Computed values

| Formula | Symmetry | Case | experiment | Theory | Result |
|---|---|---|---|---|---|
| ZnTe | F$\bar{4}$3m, no. 216 | (110) slab, 13.1 Å slab | ZnTe (F-43m): electron affinity 3.5 eV (approximate value) | PBE | EA 3.62 eV |
| V$_2$H | I4$_1$/amd, no. 141 | neutral oxygen interstitial, cell size N$_{atoms}$ = 24 | - | r2SCAN | maximum host-atom displacement 0.315 angstrom |